{"compound": "Ti_Mo defect in freestanding single-layer 2H-MoS2 at −2% biaxial strain", "method": "hybrid DFT (HSE06)", "remark": "such sites, shapes and spins missed their lab check", "atomic charge of Ti by Bader partitioning, total charge -1 [e]": 1.68, "total spin magnetisation (q = -2) [Bohr magnetons]": 0.0, "d(Ti–S) to the nearest neighbour at q = -2 [Å]": 2.38, "atomic charge of Ti by Bader partitioning, total charge -2 [e]": 1.67}